Computed values

formula & symmetry & case & functional & remark & result \\
\hline
pyridine adsorbed on α-quartz SiO2(10-10) with 7.6 vicinal silanols per nm² & - & coverage 0.76 per nm², intact & r2SCAN+rVV10 & this method missed its lab check & ΔE$_{ads}$ (negative means binding) -0.83 eV \\
bare TiN(100) & - & ordered monolayer of the carboxylic acid C12H24O3 (R-COOH → RCOO* + ½ H2, R = 11-hydroxyundecyl), 3.74 molecules per nm², 1 per cell & optB88-vdW on rev-vdW-DF2 geometries & not checked against measurements & energy change per molecule on reaction of the gas with the uncoated surface (negative if energy is released) -3.78 eV \\
MoN & Pnma & Cd on Mo's site & PBEsol on r2SCAN geometries & not checked against measurements; the perfect host can distort, which makes this less sure & dissolution energy of Cd with elemental bulk Cd and Mo as reference states 3.39 eV \\
amorphous Al2O3 with 7.2 F per nm² & - & ligand transfer F* + Zn(CH3)2 → CH3* + ZnF(CH3), which hands CH3 to a top Al atom (originally bonded to 2 O and 2 F), 1.11 nm² cell & r2SCAN+rVV10 & not checked against measurements; one patch of a glass that a learned potential made; the surface is metastable, as it has a lower form & E$_{ads}$ before reaction (negative = bound) -0.63 eV; ΔE$_{r}$ from isolated reactants to desorbed products 0.73 eV; reaction energy before product desorption, relative to the separated reactants -1.05 eV; product desorption energy 1.78 eV \\